formula, case, method, remark, result
trivalent silicon center bonded to one Si and two O atoms near the interface in SiO2-covered Si0.75Ge0.25(110) strained to match Si, "1.4 Å deep in a-SiO2, measured from interface 1", TASK, one site in one model; the same calculation in HSE06 missed its lab check, "effective electron correlation energy, U_eff, of the defect in charge state 0 1.16 eV"
monoclinic HfO2, "interstitial B atom (B_i), charge state -2, total spin 1/2, approximate point group C1", DD-PBE0 on HSE06 geometries, this charge is never the stable one, total net spin on boron atoms 0.44 electrons; total net spin on hafnium atoms 0.26 electrons; total net spin on oxygen atoms 0.30 electrons